crystal; symmetry; system; theory; remark; a_iso(¹¹B) [MHz]; A_dip(¹¹B) (A∥ = A_iso + 2A_dip) [MHz]; CQ(¹¹B) [MHz]; N↑ − N↓ in the atom's Voronoi cell [electrons]
BN; F-43m; O-for-N substitution, charge 0, spin 1/2, about Td symmetry, nucleus: B with 4 N at 1.56 to 1.57 Å, 2.56 Å from the atom with the most spin, mean of 12 alike; DD-PBE0 on HSE06 geometries; "this charge is never the stable one; may not be the lowest state of this charge; not fully relaxed; the cell is far too small for this state"; 0.35; 0.59; 0.17; 0.010